At the r2SCAN meta-GGA level, LiPd4HgP (space group P4/mmm) shows an intraband plasma frequency of 4.10 eV, a root-mean-square Fermi velocity of 6.61 ×10⁵ m/s, a resistivity–mean free path product (ρλ) of 20.8 ×10⁻¹⁶ Ω m², a lowest plasma frequency ωp of 3.81 eV, a largest intraband plasma frequency of 4.61 eV and a ρλ along the most favorable axis of 16.2 ×10⁻¹⁶ Ω m². According to r2SCAN meta-GGA, Sr3Mg4Ag4 (space group Immm) (remark: metallic, and in good metals electrons carry most of the heat) has a bulk/shear modulus ratio of 2.38, a compressional wave velocity of 3.62 km/s, a transverse elastic wave velocity vt of 1.88 km/s, a Debye-averaged speed of sound of 2.10 km/s, a Debye temperature θD of 210 K and a minimum phonon thermal conductivity of 0.46 W m-1 K-1. At the r2SCAN+U level, cubic PaCr4Zn3O12 (space group Im-3, cubic) shows a density of states at the Fermi level with spin-orbit coupling of 0.35 per eV per atom. According to r2SCAN meta-GGA, Ti2MnPt (space group P4/mmm) has a mean Ti Bader volume of 9.6 Å³, a mean Mn Bader volume of 16.1 Å³ and a mean Pt Bader volume of 21.7 Å³. According to r2SCAN meta-GGA, orthorhombic Sn2NiLa5 (space group Pbam, orthorhombic) has an interband contribution to ε2 at 0.5 eV of 46, an interband contribution to ε2 at 0.75 eV of 45, an interband contribution to ε2 at 1 eV of 30, an interband contribution to ε2 at 1.25 eV of 26, an interband contribution to ε2 at 1.5 eV of 23 and an interband contribution to ε2 at 2 eV of 17. According to r2SCAN meta-GGA, monoclinic Cr4V2C3P3 (space group C2/c, monoclinic) has a phosphorus 3p occupation number per atom of 3.6 and a centre of gravity of the occupied P 3p states with respect to the Fermi energy of -4.40 eV. According to HSE06 hybrid DFT, monoclinic IrTiYO6 (space group C2/c, monoclinic) has a calculated band gap Eg of 1.59 eV. At the r2SCAN meta-GGA level, tetragonal Ca2Na2CsF7 (space group I4/mmm, tetragonal) shows a calculated Eg^dir of 7.66 eV. According to r2SCAN meta-GGA, recoil-free γ-ray resonance absorption by iridium-193 in tetragonal Zn2Ir2SrB (space group P4/mmm, tetragonal) has a chemical isomer shift of Ir relative to iridium metal of -0.17 mm/s. According to r2SCAN meta-GGA, cubic Ga12CoU4 (space group Im-3m, cubic) (remark: metallic, and in good metals electrons carry most of the heat) has a bulk/shear modulus ratio of 1.32, a compressional wave velocity of 4.49 km/s, a transverse elastic wave velocity vt of 2.76 km/s, a Debye-averaged speed of sound of 3.04 km/s, a Debye temperature θD of 343 K and a minimum phonon thermal conductivity of 0.80 W m-1 K-1. At the r2SCAN+U level, rhombohedral EuMnC2O6 (space group R-3, rhombohedral) shows a saturation magnetization of 0.19 T. According to r2SCAN+U, monoclinic PuLiNaCl5 (space group C2/c, monoclinic) has a magnitude of the Pu spin magnetic moment with spin-orbit coupling of 4.56 μ_B and a net spin magnetisation including spin-orbit coupling of 4.86 μB per formula unit.